Formula  Space group  System  Method  Remark  Common logarithm of the vacancy content per matrix atom that puts half of the B in B–vacancy complexes at 100 °C  Common logarithm of the vacancy content per matrix atom that puts half of the B in B–vacancy complexes at 400 °C  Common logarithm of the vacancy content per matrix atom that puts half of the B in B–vacancy complexes at 800 °C
CoSi2  Fm-3m  B trapped at a vacancy of Co  r2SCAN+rVV10 on rescaled r2SCAN geometries  not checked against measurements; the lowest interstitial has a host atom off its site, which may take a high barrier to reach; in the undisturbed crystal it would dissolve less, bind to vacancies much more strongly and perhaps move faster  -19.0  -10.3  -6.3
orthorhombic CMo₂  Pbcn, no. 60  B bound to the Mo vacancy  r2SCAN  not checked against measurements  -12.3  -7.1  -4.8
trigonal Al₃Ni₂  P3̄m1, no. 164  B bound to the Ni vacancy  RPBE on rescaled r2SCAN geometries  not checked against measurements; the lowest interstitial has a host atom off its site, which may take a high barrier to reach; in the undisturbed crystal it would dissolve less, bind to vacancies more strongly and perhaps move faster  -15.4  -8.4  -5.1